First-principles data

Mn3FeAl4 (P4/mmm) by GGA-PBEsol → highest spin magnetic moment among all atomic sites 2.037 Bohr magnetons